Calculated properties

DFT (PBEsol) gives Se3Sr (Pc) a heat of formation of -0.99 eV/atom. PET-MAD-S 1.6 (machine-learned potential) predicts that Lu2GaTe (R-3m) has a heat of formation of -0.94 eV/atom. HSE06 hybrid DFT gives Cd4P2RbSb (R-3m) a heat of formation of -0.26 eV/atom. SG4 predicts that Mo3Rh (Immm) has a heat of formation of 0.09 eV/atom.